{"formula": "CaAl4", "sg": "I4/mmm", "xc": "DFT-r2SCAN", "heat of formation [eV/atom]": -0.22}
{"formula": "LiGe2N3", "sg": "Cmc21", "xc": "DFT-r2SCAN", "heat of formation [eV/atom]": -0.45}
{"formula": "Ni3Te4V", "sg": "P-3m1, No. 164", "xc": "DFT-r2SCAN", "heat of formation [eV/atom]": -0.23}
{"formula": "AsS6Sb3", "sg": "Pmc21, No. 26", "xc": "r2SCAN+rVV10", "heat of formation [eV/atom]": -0.26}
{"formula": "Ni5Al3", "sg": "Cmmm", "xc": "DFT-r2SCAN", "heat of formation [eV/atom]": -0.56}
{"formula": "Cu2HgGeSe2S2", "sg": "Fmm2", "xc": "DFT-r2SCAN", "heat of formation [eV/atom]": -0.33}
{"formula": "LiAl3P2Se2", "sg": "P-4m2", "xc": "DFT-r2SCAN", "heat of formation [eV/atom]": -0.99}
{"formula": "Au2RuSn", "sg": "P4/mmm", "xc": "DFT-r2SCAN", "heat of formation [eV/atom]": 0.11}